Formula  System  Theory  Remark  Result
Ge(100)-(2×1), with one H on each dimer atom  etch step (*Ge)2(*GeH)Ge• + SF4(g) → (*Ge)2(*GeH)GeF + SF3(g) (the dangling bond taking F from SF4), 1.28 nm² cell  transition-state theory on r2SCAN+rVV10  this method missed its lab check on barriers; semilocal DFT tends to lower or remove radicals' barriers  log10 of the rate of crossing the barrier in s⁻¹ (from the gas at 1 Torr, per free site, 25 °C) 1.8; log10 of the rate of crossing the barrier in s⁻¹ (from the gas at 1 Torr, per free site, 250 °C) 1.8; log10 of the rate of crossing the barrier in s⁻¹ (from the gas at 1 Torr, per free site, 600 °C) 2.1; log10 of the rate constant of crossing the barrier in s⁻¹ (from the adsorbed state, 25 °C) 4.9; log10 of the rate constant of crossing the barrier in s⁻¹ (from the adsorbed state, 250 °C) 8.3; log10 of the rate constant of crossing the barrier in s⁻¹ (from the adsorbed state, 600 °C) 10.2
dimerized silicon (100)-(2×1) with one Si–H bond per dimer atom  reaction Si-H* + BMe3 → Si-BMe2* + CH4 (ligand exchange on a hydrogen-ended surface), 1.18 nm² cell  transition-state theory on HSE06-D3(BJ)//r2SCAN+rVV10  not checked against measurements  log10 of the rate of crossing the barrier in s⁻¹ (from the gas at 1 Torr, per free site, 100 °C) -8.9; log10 of the rate of crossing the barrier in s⁻¹ (from the gas at 1 Torr, per free site, 200 °C) -7.1; log10 of the rate of crossing the barrier in s⁻¹ (from the gas at 1 Torr, per free site, 300 °C) -5.8; log10 of the rate of crossing the barrier in s⁻¹ (from the gas at 1 Torr, per free site, 400 °C) -4.9; log10 of the rate constant of crossing the barrier in s⁻¹ (from the adsorbed state, 100 °C) -2.4; log10 of the rate constant of crossing the barrier in s⁻¹ (from the adsorbed state, 200 °C) 0.3
α-cristobalite SiO2(101) with 4.9 single silanols per nm²  reaction Cr(CO)6 → Cr(CO)5* + CO (neutral ligand's displacement), 1.63 nm² cell  transition-state theory on r2SCAN+rVV10  not checked against measurements  log10 of the rate of crossing the barrier in s⁻¹ (from the gas at 1 Torr, per free site, 100 °C) -13.7; log10 of the rate of crossing the barrier in s⁻¹ (from the gas at 1 Torr, per free site, 200 °C) -10.3; log10 of the rate of crossing the barrier in s⁻¹ (from the gas at 1 Torr, per free site, 300 °C) -8.1; log10 of the rate of crossing the barrier in s⁻¹ (from the gas at 1 Torr, per free site, 400 °C) -6.5; log10 of the rate constant of crossing the barrier in s⁻¹ (from the adsorbed state, 100 °C) -8.5; log10 of the rate constant of crossing the barrier in s⁻¹ (from the adsorbed state, 200 °C) -3.7